Computed values

With r2SCAN meta-GGA, we obtain for tetragonal GdZrAs [I4/mmm] a B_0 of 91 GPa.
With r2SCAN meta-GGA, we obtain for pyrite-type ZnSe2 [Pa-3] a B_0 of 67 GPa.
Calculations on trigonal RbAl2NbO6 [P-31m] with r²SCAN+rVV10 yield a B_0 of 68 GPa.
Calculations on ScFeGe [P-62m] with GGA-PBE yield a B_0 of 100 GPa.
Calculations on triclinic CrTiF6 [P-1] with r²SCAN+U yield a B_0 of 32 GPa.
With r2SCAN meta-GGA, we obtain for tetragonal Rh4BeZnAl2 [I4/mmm] a B_0 of 213 GPa.
Calculations on BaCrPa2CN4 [Immm] with r2SCAN meta-GGA yield a B_0 of 176 GPa.
Calculations on orthorhombic BaPt2Zn3 [Cmcm] with r2SCAN meta-GGA yield a B_0 of 76 GPa.
With r²SCAN+rVV10, we obtain for β-NaVO3 [Pnma] a B_0 of 43 GPa.
Calculations on Rb2NaAu3Bi2 [P21/m] with r²SCAN+rVV10 yield a B_0 of 22 GPa.
With r²SCAN+rVV10, we obtain for Ag2ZnGeTe4 [I-4] a B_0 of 49 GPa.
With r2SCAN meta-GGA, we obtain for tetragonal EuIr2GeAs [I4mm] a B_0 of 98 GPa.